Calculated properties

- La2Ni2Ge2C in #12: r²SCAN bare conduction-electron plasma energy E_p 3.31 eV, lowest bare plasma energy over all polarisations 2.62 eV, lowest plasmon frequency 13.72 eV, solar absorptance of an opaque sample 48 %, luminous transmittance of a 10 nm thick film 31 %, hyperbolic window width 0.00 eV